First-principles data

Calculations on Rh(Ir) in iridium oxide (IrO2) (space group P4_2/mnm) (chemical potentials bounded by the elemental phases or spontaneous vacancy formation, competing compounds not considered) with RPBE on r2SCAN geometries (remark: not checked against measurements) yield a Rh impurity formation energy in the Ir-rich limit, referenced to bulk Rh of -0.23 eV and a Rh impurity formation energy in the O-rich limit, referenced to bulk Rh of -2.05 eV.